Calculated properties

With HSE06+D3, we obtain for a sheet of TiCl2 in C2/m (1 layer) a calculated minimum direct energy gap of 1.108 eV.
With mBEEF, we obtain for Ta2SnO6 in C2/m a calculated minimum direct energy gap of 2.975 eV.
Calculations on a free-standing 2D crystal of ordered InTe0.5Se0.5 in P-3m1 (1-layer slab) with evGW0@r²SCAN yield a calculated minimum direct energy gap of 2.689 eV.
With HSE06, we obtain for the (010) surface of Ge6SiC in Cm (t_film = 3.8 Å) a calculated minimum direct energy gap of 1.270 eV.